{"compound": "monoclinic HfO2", "space_group": "P21/c", "system": "Ag on Hf's site, charge -1, atom: O with 1 Ag at 1.96 Å and 2 Hf at 2.03 to 2.16 Å, 2.0 Å from the defect", "method": "r2SCAN ΔSCF", "remark": "such values missed their lab check", "oxygen 1s core-electron binding energy minus its value at the same site in the defect-free lattice [eV]": -0.27, "O 1s core-level binding energy shift relative to the average over O sites in the perfect crystal [eV]": -0.52, "initial-state term of ΔEB(O 1s) (defective minus perfect crystal, same site) [eV]": 0.38, "screening contribution to the O 1s binding-energy shift with respect to the corresponding site in the pristine crystal [eV]": -0.65}
{"compound": "bare a-InGaZnO4 surface", "system": "O atom (bonded to H and C; donating an H bond to O) of intact adsorbed acetic acid, at a coverage of 0.86/nm²", "method": "HSE06 ΔSCF on r2SCAN+rVV10 geometries", "remark": "not checked against measurements; one small patch, and a learned potential made the glass; at best metastable, as a reacted form is lower", "O 1s core-level shift with respect to the O atom bound to H and C in gaseous AcOH [eV]": -1.46}
{"compound": "amorphous HfO2 on amorphous SiO2", "system": "O atom (bonded to 3 Hf at 2.02 to 2.21 Å; 2.0 Å from the defect's centre; 3.5 Å into the amorphous HfO2 from the interface) at an O vacancy (charge 0; 2.7 Å into the amorphous HfO2 from the interface) in a stack", "method": "HSE06 ΔSCF", "remark": "atoms' shifts narrowly missed their lab check; one small model of the interface", "O 1s core-level shift relative to the same atom in the defect-free structure [eV]": 0.10}
{"compound": "hexagonal La2O3", "system": "hydrogen interstitial defect, charge -1, atom: O with 4 La at 2.36 to 2.48 Å, 4.6 Å from the defect", "method": "PBEsol ΔSCF on r2SCAN geometries", "remark": "such values missed their lab check", "oxygen 1s core-electron binding energy minus its value at the same site in the defect-free lattice [eV]": -0.14, "O 1s core-level binding energy shift relative to the average over O sites in the perfect crystal [eV]": -0.01}
{"compound": "SiO2/Si(001) interface", "system": "O atom (bonded to 1 B at 1.37 Å and 1 Si at 1.65 Å with an angle of 131°; bonded to the added B; 2.0 Å into the amorphous SiO2 from the interface) at a Si dangling bond (backed by three O) with B in place of the Si (charge 0; 3.3 Å into the amorphous SiO2 from the interface) in a stack", "method": "PBEsol ΔSCF on HSE06 geometries", "remark": "atoms' shifts narrowly missed their lab check; one small model of the interface", "ΔBE(O 1s) vs. the interior mean of defect-free amorphous SiO2 [eV]": -0.34, "O 1s initial-state shift with respect to the average binding energy in the interior of the amorphous SiO2 without the defect [eV]": 0.18, "core-hole screening part of the oxygen 1s XPS peak shift from the mean position inside the defect-free amorphous SiO2 layer [eV]": -0.52}
{"compound": "clean m-ZrO2(-111)", "system": "O atom (bonded to H and C, and to Zr of the surface; donating an H bond to O) of intact adsorbed acetylacetone (enol), at a coverage of 0.75/nm²", "method": "HSE06 ΔSCF on r2SCAN+rVV10 geometries", "remark": "not checked against measurements; at best metastable, as a reacted form is lower", "core-level O 1s binding-energy shift (relative to O bonded to H and C in gaseous Hacac) [eV]": -0.84}
{"compound": "hydroxylated wurtzite ZnO(0001), with 5.6 bridging OH per nm²", "system": "O atom (in C2H5O3Zn; bonded to 2 O) of the adsorbed product of the step O-ZnEt* + O3 → O-Zn(CH2CH2-OOOH)* (earlier: ZnEt2 binds at O-H and loses Et as C2H6), coverage 0.92 per nm²", "method": "r2SCAN ΔSCF on r2SCAN+rVV10 geometries", "remark": "not checked against measurements; the slab has an unscreened polarization field; the product may have lower forms; less sure, as electrons probably drifted into a level that the hole pulls down", "core-level O 1s binding-energy shift (relative to O bonded to 2 O in gaseous O3) [eV]": -9.28, "final-state (screening) part of the O 1s shift (relative to O bonded to 2 O in gaseous O3) [eV]": -3.23}
{"compound": "bilayer of a-ZrO2 on top of a-Al2O3", "system": "O atom (bonded to 3 Al at 1.78 to 1.97 Å; 2.4 Å from the defect's centre; 1.6 Å into the amorphous Al2O3 from the interface) at an O vacancy (charge 0; 0.3 Å into the amorphous Al2O3 from the interface) in a stack", "method": "PBEsol ΔSCF on HSE06 geometries", "remark": "atoms' shifts narrowly missed their lab check; one small model of the interface", "O 1s core-level shift relative to the same atom in the defect-free structure [eV]": 0.10, "initial-state term of ΔEB(O 1s) relative to the same atom in the defect-free model [eV]": 0.46, "ΔEB^final(O 1s), screening term only, vs. the same atom without the defect [eV]": -0.36}